With r2SCAN+U shifted to the HSE06 gap, we obtain for Rb4U3O10 (space group Cmmm) a refractive index in the long-wavelength limit of 1.96, an electronic dielectric constant of 3.85, a refractive index n (λ = 589 nm) of 2.01, a long-wavelength Δn of 0.021, a birefringence at 589 nm of 0.016 and a νd of 26.